Simulation summary

Crystal	Space group	Functional	Remark	Result
Sc₄As₃Se	Cmmm	r2SCAN+rVV10	100% if the elements aren't told apart	surface area fraction of the dominant form on the equilibrium crystal shape 67 %
Dy5SnSe4	I4/m	r2SCAN+rVV10	100% if the elements aren't told apart	surface area fraction of the dominant form on the equilibrium crystal shape 66 %
Ag2ZnSiS4	Pc	r2SCAN+rVV10	-	surface area fraction of the dominant form on the equilibrium crystal shape 38 %
Ag₅Pt	P-3m1	r2SCAN	63% if the elements aren't told apart	surface area fraction of the dominant form on the equilibrium crystal shape 41 %
OsMn₄V₅	P4/mmm	PBEsol	61% if the elements aren't told apart	surface area fraction of the dominant form on the equilibrium crystal shape 40 %
ZnCu₃Mg₂	R-3m	r2SCAN+rVV10	63% if the elements aren't told apart	surface area fraction of the dominant form on the equilibrium crystal shape 32 %
W₄Nb₄Ta	I4/mmm	r2SCAN	71% if the elements aren't told apart	surface area fraction of the dominant form on the equilibrium crystal shape 41 %
Zn₃TeSe₂	Cc	r2SCAN+rVV10	-	surface area fraction of the dominant form on the equilibrium crystal shape 32 %; sphericity of the Wulff shape 0.904
V₅TiC₃	C2/m	r2SCAN	37% if the elements aren't told apart	surface area fraction of the dominant form on the equilibrium crystal shape 19 %
USc₃N₄	I4/mmm	r2SCAN	100% if the elements aren't told apart	surface area fraction of the dominant form on the equilibrium crystal shape 68 %
Co₅CrTi₆	Cmmm	r2SCAN	70% if the elements aren't told apart	surface area fraction of the dominant form on the equilibrium crystal shape 48 %
Zr₄MgN₅	I4/m	r2SCAN	100% if the elements aren't told apart	surface area fraction of the dominant form on the equilibrium crystal shape 67 %